First-principles data

orthorhombic ScPb2TaO6 (scandium lead tantalum oxide) (Amm2, orthorhombic) by PBE => directional harmonic mean hole mass ⟨1/mh*⟩⁻¹ 0.632 m_e
monoclinic ordered Ge0.5Sn0.5O2 (C2, monoclinic) by PBEsol (remark: doubtful) => directional harmonic mean hole mass ⟨1/mh*⟩⁻¹ 5.033 m_e
hexagonal KSrCO3F (P-6m2, hexagonal), +1.5% uniaxial strain parallel to [0001] by r²SCAN (remark: doubtful) => directional harmonic mean hole mass ⟨1/mh*⟩⁻¹ 1.970 m_e
rock-salt AgCl, -1.5% uniaxial strain parallel to [110] by PBEsol+D3 (remark: doubtful) => directional harmonic mean hole mass ⟨1/mh*⟩⁻¹ 0.617 m_e
RbLiTa2O6 (Fm-3m) by PBEsol (remark: doubtful) => directional harmonic mean hole mass ⟨1/mh*⟩⁻¹ 1.527 m_e
orthorhombic Ba3Ti2SnO9 (barium titanium tin oxide) (Pmm2, orthorhombic), +3% uniaxial strain parallel to [010] by PBEsol (remark: doubtful) => directional harmonic mean hole mass ⟨1/mh*⟩⁻¹ 1.163 m_e
wurtzite MgO, +1% equibiaxial strain in (11-20) by PBEsol => directional harmonic mean hole mass ⟨1/mh*⟩⁻¹ 0.985 m_e, E(ε) − E(0) 1.094 meV/atom, average in-plane normal stress (+ tensile, − compressive) 1.534 GPa
BaSrF2Cl2 (Imma), +0.5% uniaxial strain along [010] by r2SCAN+D4 => directional harmonic mean hole mass ⟨1/mh*⟩⁻¹ 1.556 m_e
MnI2, sheet, +2% uniaxial strain along a shortest lattice vector by PBEsol (remark: doubtful) => directional harmonic mean hole mass ⟨1/mh*⟩⁻¹ 0.605 m_e
rock-salt ZnO, +1.6% equibiaxial strain in (001) by RPBE => directional harmonic mean hole mass ⟨1/mh*⟩⁻¹ 0.792 m_e [measured: unstrained ZnO (P63mc): hole mass = 0.59 m_e (overall value)]
β-quartz SiO2, -1.6% equibiaxial strain in (0001) by PBEsol (remark: doubtful) => directional harmonic mean hole mass ⟨1/mh*⟩⁻¹ 2.217 m_e
orthorhombic Bi2PbTiO6 (bismuth lead titanium oxide) (Pmm2, orthorhombic) by PBEsol (remark: doubtful) => directional harmonic mean hole mass ⟨1/mh*⟩⁻¹ 1.093 m_e
orthorhombic GeSi2O6 (C222, orthorhombic), +1% uniaxial strain parallel to [001] by PBEsol (remark: doubtful) => directional harmonic mean hole mass ⟨1/mh*⟩⁻¹ 2.777 m_e
monoclinic CdHg5Te6 (cadmium mercury telluride) (C2, monoclinic) by LDA (remark: doubtful) => directional harmonic mean hole mass ⟨1/mh*⟩⁻¹ 0.867 m_e
GaAl3N4 (P-43m) by PBE => directional harmonic mean hole mass ⟨1/mh*⟩⁻¹ 0.633 m_e
calcium-ferrite-type CaCo2O4 by r²SCAN (remark: doubtful) => directional harmonic mean hole mass ⟨1/mh*⟩⁻¹ 7.212 m_e
tetragonal HfSi5N8 (I-4, tetragonal) by LDA (remark: doubtful) => directional harmonic mean hole mass ⟨1/mh*⟩⁻¹ 2.080 m_e
trigonal ordered ZnCl1.5Br0.5 (P3m1, trigonal) by PBE+D4 => directional harmonic mean hole mass ⟨1/mh*⟩⁻¹ 0.816 m_e
rhombohedral Tl3BiSe3 (thallium bismuth selenide) (R3m, rhombohedral) by PBE => directional harmonic mean hole mass ⟨1/mh*⟩⁻¹ 0.886 m_e
cubic CsSnBr3 (Pm-3m, cubic), +2% uniaxial strain parallel to [110] by GLLB-SC => directional harmonic mean hole mass ⟨1/mh*⟩⁻¹ 0.110 m_e
rhombohedral Li3CaMnP3 (lithium calcium manganese phosphide) (R-3, rhombohedral) by PBE => directional harmonic mean hole mass ⟨1/mh*⟩⁻¹ 1.346 m_e, max. atomic spin moment ms 1.916 Bohr magnetons
rhombohedral Mg2TiGeO6 (R3, rhombohedral), under biaxial strain of -3% in the (0001) plane, other dimensions fixed by LDA (remark: doubtful: the differences between the cells may be largely numerical noise or rounding) => directional harmonic mean hole mass ⟨1/mh*⟩⁻¹ 1.302 m_e
Hg2BrI (I4mm), +3% biaxial strain in the (110) plane, other dimensions held by LDA => directional harmonic mean hole mass ⟨1/mh*⟩⁻¹ 0.516 m_e, E(ε) − E(0) 14.71 meV/atom, average in-plane normal stress (+ tensile, − compressive) 2.324 GPa
beta-Si3N4 by PBE => directional harmonic mean hole mass ⟨1/mh*⟩⁻¹ 1.002 m_e
monoclinic ordered Sn0.5Ge0.25Si0.25O2 (P2, monoclinic) by PBEsol (remark: doubtful) => directional harmonic mean hole mass ⟨1/mh*⟩⁻¹ 2.127 m_e
cubic HfPtSi (hafnium platinum silicide) (F-43m, cubic) by PBEsol => directional harmonic mean hole mass ⟨1/mh*⟩⁻¹ 0.459 m_e, GH 72.56 GPa, Young's modulus (Voigt–Reuss–Hill average) 191.3 GPa, elastic stiffness coefficient c11 247.1 GPa, elastic stiffness coefficient c12 139.9 GPa
tetragonal ordered Sr0.5Ca0.5SnO3 (P4/mmm, tetragonal) by vdW-DF-cx (remark: doubtful) => directional harmonic mean hole mass ⟨1/mh*⟩⁻¹ 1.042 m_e
trigonal InYAl2N4 (indium yttrium aluminum nitride) (P3m1, trigonal) by PBEsol => directional harmonic mean hole mass ⟨1/mh*⟩⁻¹ 0.648 m_e
monoclinic LaCuSTe (P2_1/c, monoclinic), +1.5% equibiaxial strain in (010) by r²SCAN => directional harmonic mean hole mass ⟨1/mh*⟩⁻¹ 0.515 m_e, E(ε) − E(0) 3.368 meV/atom, average in-plane normal stress (+ tensile, − compressive) 1.565 GPa
trigonal ordered WS0.75Se1.25 (P3m1, trigonal), +2.25% uniaxial strain parallel to [0001] by rev-vdW-DF2 => directional harmonic mean hole mass ⟨1/mh*⟩⁻¹ 0.986 m_e, E(ε) − E(0) 1.157 meV/atom, uniaxial tensile stress (negative in compression) 0.912 GPa
HfTi3O8 (Pmmm) by vdW-DF-C09 => directional harmonic mean hole mass ⟨1/mh*⟩⁻¹ 2.212 m_e
monoclinic SnSi2O6 (C2, monoclinic), at the lattice parameters of GeSi2O6 by r²SCAN => directional harmonic mean hole mass ⟨1/mh*⟩⁻¹ 2.582 m_e